When 4H-SiC(000-1), with one H on each top C atom, after adsorbing 4.1 HCl per nm² (0.98 nm² cell) is calculated with r²SCAN+rVV10 (remark: a rebuilt layer, which a real surface needn't reach; on the hexagonally stacked one of this polytype's two terraces), the mean Bader charge per added chlorine atom bonded to 1 Si is -0.78 e and the mean Cl-Si bond length for added chlorine bonded to 1 Si is 2.069 Å. When a rearranged form of bare C54-TiSi2(001), after adsorbing 15.3 S per nm² (1.57 nm² cell) is calculated with r²SCAN+rVV10 (remark: a rebuilt layer, which a real surface needn't reach), the mean Bader charge per added sulfur atom bonded to 2 Si is -1.33 e and the mean S-Si bond length for added sulfur bonded to 2 Si is 2.144 Å. When one-OH-one-H-per-dimer Ge(100)-(2×1) with all OH on the same side of the row, after 1.6 nm⁻² of the OH is displaced by F (A = 1.28 nm² per surface cell) is calculated with r²SCAN+rVV10, the mean Bader charge per added fluorine atom bonded to 1 Ge is -0.72 e and the mean F-Ge bond length for added fluorine bonded to 1 Ge is 1.759 Å. When H/Au(100) with 5.9 H atoms nm⁻² adsorbed on the originally clean surface (A = 1.34 nm² per surface cell) is calculated with r²SCAN+rVV10, the mean Bader charge per added hydrogen atom bonded to 2 Au is -0.07 e and the mean H-Au bond length for added hydrogen bonded to 2 Au is 1.764 Å. We ran r²SCAN+rVV10 on the β-Si3N4(10-10) surface bearing 4.5 NH2 and 4.5 NH per nm², with 0.8 HF per nm² adsorbed (A = 1.32 nm² per surface cell) and found that its mean Bader charge per added fluorine atom bonded to 1 Si is -0.89 e and its mean F-Si bond length for added fluorine bonded to 1 Si is 1.622 Å. We ran r²SCAN+rVV10 on initially bare InP(110), after adsorbing 12.2 Br per nm² (1.47 nm² cell) (remark: a rebuilt layer, which a real surface needn't reach) and found that its mean Bader charge per added bromine atom bonded to 1 In is -0.50 e and its mean Br-In bond length for added bromine bonded to 1 In is 2.490 Å. We ran r²SCAN+rVV10 on initially bare tetragonal SrTiO3(001), SrO-ended, after adsorbing 0.8 HF per nm² (1.21 nm² cell) and found that its mean Bader charge per added hydrogen atom bonded to 1 O is 0.61 e and its mean H-O bond length for added hydrogen bonded to 1 O is 0.983 Å. We ran r²SCAN+rVV10 on initially bare rutile GeO2(110), after adsorbing 1.9 HCl per nm² (1.07 nm² cell) (remark: sensitive to the slab's thickness) and found that its mean Bader charge per added chlorine atom bonded to 1 Ge is -0.58 e and its mean Cl-Ge bond length for added chlorine bonded to 1 Ge is 2.238 Å. We ran r²SCAN+rVV10 on HF-adsorbed hydroxylated β-Ga2O3(010) (2.9 HF/nm² on a surface with 5.8 terminal and 5.8 bridging OH/nm²) (A = 1.37 nm² per surface cell) (remark: the starting surface has a lower form) and found that its mean Bader charge per added hydrogen atom bonded to 1 O is 0.64 e and its mean H-O bond length for added hydrogen bonded to 1 O is 0.980 Å. When F-adsorbed Si(111) (θ = 7.8 F/nm², clean starting surface: 2×2 with adatoms and rest atoms) (A = 1.53 nm² per surface cell) is calculated with r²SCAN+rVV10 (remark: a rebuilt layer, which a real surface needn't reach), the mean Bader charge per added fluorine atom bonded to 1 Si is -0.87 e and the mean F-Si bond length for added fluorine bonded to 1 Si is 1.599 Å. We ran r²SCAN+rVV10 on α-MoO3(010) (initially bare) at a coverage of 7.0 HBr/nm² (A = 1.29 nm² per surface cell) (remark: a rebuilt layer, which a real surface needn't reach; the slab may be too thin) and found that its mean Bader charge per added hydrogen atom bonded to 1 O is 0.64 e and its mean H-O bond length for added hydrogen bonded to 1 O is 0.997 Å. We ran r²SCAN+rVV10 on the initially bare NiSi(010) surface (Pnma, shortest axis b) at an adsorbed N coverage of 3.5 nm⁻² (A = 1.13 nm² per surface cell) (remark: a rebuilt layer, which a real surface needn't reach; the starting surface has a lower form) and found that its mean Bader atomic charge of added N coordinated to 2 Ni and 2 Si is -2.07 e, its mean nitrogen–nickel bond length for newly added nitrogen bonded to 2 nickel and 2 silicon is 2.096 Å and its ⟨d_N–Si⟩ for added N with 2 Ni and 2 Si neighbors is 1.706 Å.